O vacancy with added N near the amorphous Al2O3/amorphous InGaZn4O7 interface (a-InGaZn4O7 side of interface 1, d = 6.4 Å) was studied in TASK (remark: one site in one model; shallow levels aren't counted; includes a wider rearrangement of the stack), where its stable charge state at the a-InGaZn4O7 VBM equals 3 e and its stable charge q with the Fermi energy at the amorphous InGaZn4O7 conduction-band edge equals -1 e. O vacancy with added N near the amorphous HfO2/amorphous InGaZn4O7 interface (a-InGaZn4O7 side of interface 2, d = 0.9 Å) was studied in r²SCAN (remark: one site in one model; shallow levels aren't counted; includes a wider rearrangement of the stack), where its stable charge state at the a-InGaZn4O7 VBM equals 4 e and its stable charge q with the Fermi energy at the amorphous InGaZn4O7 conduction-band edge equals -1 e.